Computed values

Crystal & Space group & Case & Functional & Remark & Result \\
\hline
gallium monoarsenide & - & Sb$_{Ga}$ defect, defect charge +1, spin moment 1 μ$_{B}$, phonon-electron scattering not included & HSE06 (partly with r2SCAN force constants) + T-matrix and Boltzmann transport & the same calculation in r2SCAN missed its lab check on dopants that give free carriers; the defect's scattering is probably a little low; leaves out scattering by the defect's spin or reorientation; from a small supercell, whose images affect the defect strongly & defect concentration for a 10% reduction in lattice thermal conductivity at 300 K 2.8e+18 cm^-3; defect concentration for a 50% reduction in lattice thermal conductivity at 300 K 7.5e+19 cm^-3 \\
magnesium monoxide & - & Sb$_{Mg}$ defect, q = +3, no scattering by free electrons or holes & HSE06 (partly with r2SCAN force constants) + T-matrix and Boltzmann transport & the same calculation in r2SCAN missed its lab check on dopants that give free carriers; the defect's scattering is probably a little low & defect concentration for a 10% reduction in lattice thermal conductivity at 300 K 1.9e+19 cm^-3; defect concentration for a 50% reduction in lattice thermal conductivity at 300 K 2.5e+20 cm^-3 \\
elemental silicon & - & silicon monovacancy (V_Si), q = +2, no scattering by free electrons or holes & HSE06 (partly with r2SCAN force constants) + T-matrix and Boltzmann transport & the same calculation in r2SCAN missed its lab check on dopants that give free carriers; the change in the bonds probably reaches beyond the atoms calculated; from a small supercell, whose images affect the defect strongly; a lower structure may have been missed; this charge state may not be the stable one; rough, as an atom is too loosely held to be harmonic & defect concentration for a 10% reduction in lattice thermal conductivity at 300 K 9.7e+17 cm^-3; defect concentration for a 50% reduction in lattice thermal conductivity at 300 K 2.5e+19 cm^-3 \\
IGZO & R3m & vanadium-for-Ga substitution, ordered approximant, +2 charged defect, excl. free-carrier scattering, directional avg. & PBEsol (partly with r2SCAN force constants) + T-matrix and Boltzmann transport & the same calculation in r2SCAN missed its lab check on dopants that give free carriers; the defect's scattering is probably a little low; the real, disordered material conducts heat much less well & defect concentration for a 10% reduction in lattice thermal conductivity at 300 K 1.2e+20 cm^-3 \\
4H-carborundum & - & vanadium-for-Si substitution, 4H, site Si_k, q = -1, 2S = 2, no phonon-carrier scattering, directional avg. & PBEsol (partly with r2SCAN force constants) + T-matrix and Boltzmann transport & the same calculation in r2SCAN missed its lab check on dopants that give free carriers; the defect's scattering is probably a little low; leaves out scattering by the defect's spin or reorientation; from a small supercell, whose images affect the defect strongly; sensitive to a small gap between the defect's levels & defect concentration for a 10% reduction in lattice thermal conductivity at 300 K 3.1e+18 cm^-3; defect concentration for a 50% reduction in lattice thermal conductivity at 300 K 7.8e+19 cm^-3 \\
zinc-blende GeSi & F-43m & interstitial W, ordered model, neutral & HSE06 (partly with r2SCAN force constants) + T-matrix and Boltzmann transport & the same calculation in r2SCAN missed its lab check; from a small supercell, whose images affect the defect strongly; the real, disordered material conducts heat much less well & defect concentration for a 10% reduction in lattice thermal conductivity at 300 K 1.6e+18 cm^-3; defect concentration for a 50% reduction in lattice thermal conductivity at 300 K 2.2e+19 cm^-3 \\
cubic diamond (carbon) & - & Ca$_{C}$ defect, q = -2, no scattering by free electrons or holes & HSE06 (partly with r2SCAN force constants) + T-matrix and Boltzmann transport & the same calculation in r2SCAN missed its lab check on dopants that give free carriers; from a small supercell, whose images affect the defect strongly & defect concentration for a 10% reduction in lattice thermal conductivity at 300 K 1.5e+18 cm^-3; defect concentration for a 50% reduction in lattice thermal conductivity at 300 K 1.8e+19 cm^-3 \\
zinc-blende InP & F-43m & C on P's site, charge -1, no free-carrier scattering & PBEsol (partly with r2SCAN force constants) + T-matrix and Boltzmann transport & the same calculation in r2SCAN missed its lab check on dopants that give free carriers; the defect's scattering is probably a little low & defect concentration for a 10% reduction in lattice thermal conductivity at 300 K 1.5e+19 cm^-3; defect concentration for a 50% reduction in lattice thermal conductivity at 300 K 2.6e+20 cm^-3 \\